DFT results

## Al2SeS [P-6m2]
PBE+D3(BJ) results
bulk modulus: 32 GPa

## Cu2InGaO4 [P-6m2]
r2SCAN+D4 results
bulk modulus: 156 GPa

## TiMo3CN3 [P3m1]
PET-OMAD-S (machine-learned potential) results
bulk modulus: 318 GPa

## La₃ScO₆ [R3, No. 146]
SevenNet-l3i5 (machine-learned potential) results
bulk modulus: 110 GPa

## L12 Ni₃Fe
AM05 results
bulk modulus: 222 GPa

## alpha-Ti₃Au [Pm3̄m, No. 221]
GGA-PBEsol results
bulk modulus: 148 GPa

## ordered Al₀.₆In₀.₄N [R3̄m, No. 166]
MACE-MPA-0 (machine-learned potential) results
bulk modulus: 226 GPa

## TaW₂MoS₈ [Pmm2, No. 25]
GFN1-xTB (tight binding) results
bulk modulus: 61 GPa

## Ge₂ZrSnO₆ [P4/mmm, No. 123]
GGA-PBE results
bulk modulus: 156 GPa

## Ta₅Hf₃C₈ [R3̄m, No. 166]
MACE-MPA-0 (machine-learned potential) results
bulk modulus: 349 GPa

## Bi2CS [Cm]
SevenNet-l3i5 (machine-learned potential) results
remark: doubtful: this method may have relaxed the cell to another structure than the given one
bulk modulus: 120 GPa

## LaMgBiSb [P4/nmm, No. 129]
GGA-PBE results
bulk modulus: 47 GPa